Computed values

hexagonal Mo3NbC2N2 (P-6m2), neutral Mo vacancy defect (VMo) (next to 3 C and 3 N), 32-site supercell by r2SCAN meta-GGA → mean outward shift of the defect site's first shell of neighbours 0.035 Å, largest shift of a host atom 0.139 Å
orthorhombic InPd3Nb12 (Pmmm), neutral Nb vacancy defect (VNb) (site 5 of 5), 32-site supercell by r2SCAN meta-GGA → mean outward shift of the defect site's first shell of neighbours -0.014 Å, largest shift of a host atom 0.106 Å
tetragonal SnTaTi2 (P4_2/mmc), neutral Sn vacancy defect (VSn), 32-site supercell by r2SCAN meta-GGA → mean outward shift of the defect site's first shell of neighbours -0.024 Å, largest shift of a host atom 0.083 Å
LaZnAl (Pnma), neutral Al vacancy, 24-atom cell by r2SCAN meta-GGA → mean outward shift of the defect site's first shell of neighbours 0.007 Å, largest shift of a host atom 0.256 Å
orthorhombic Ir4FeRu (Pmmm), neutral Ir vacancy defect (VIr) (next to 1 Fe, 7 Ir and 4 Ru), 36-site supercell by r2SCAN meta-GGA → mean outward shift of the defect site's first shell of neighbours -0.028 Å, largest shift of a host atom 0.053 Å
Fe5CoPt2 (I4/mmm), neutral Pt-on-Co antisite, 32-atom cell by DFT (PBEsol) → mean outward shift of the defect site's first shell of neighbours 0.056 Å, largest shift of a host atom 0.082 Å
orthorhombic NiPt3Ti4Ge4 (Amm2), neutral Ge vacancy defect (VGe) (next to 4 Pt), 24-site supercell by r2SCAN meta-GGA → mean outward shift of the defect site's first shell of neighbours 0.018 Å, largest shift of a host atom 0.035 Å
hexagonal Au2InSb (P-6m2), neutral antisite In on the Sb sublattice (InSb), 32-site supercell by r2SCAN meta-GGA → mean outward shift of the defect site's first shell of neighbours -0.007 Å, largest shift of a host atom 0.034 Å
orthorhombic CuTaGe (Pnma), neutral Ge vacancy defect (VGe), 24-site supercell by r2SCAN meta-GGA → mean outward shift of the defect site's first shell of neighbours -0.124 Å, largest shift of a host atom 0.347 Å
rhombohedral ordered TiPtGe0.25Si0.75 (R3m), neutral Si vacancy defect (VSi) (site 1 of 3), 36-site supercell by r2SCAN meta-GGA → mean outward shift of the defect site's first shell of neighbours 0.080 Å, largest shift of a host atom 0.086 Å
monoclinic GaY6As2Se3 (C2/m), neutral Y vacancy defect (VY) (next to 2 As, 1 Ga and 3 Se), 36-site supercell by r2SCAN meta-GGA → mean outward shift of the defect site's first shell of neighbours 0.015 Å, largest shift of a host atom 0.088 Å
monoclinic Ni4Co2Hf3Si6 (C2/m), neutral Si vacancy defect (VSi) (site 3 of 3), 45-site supercell by r2SCAN meta-GGA → mean outward shift of the defect site's first shell of neighbours -0.144 Å, largest shift of a host atom 0.296 Å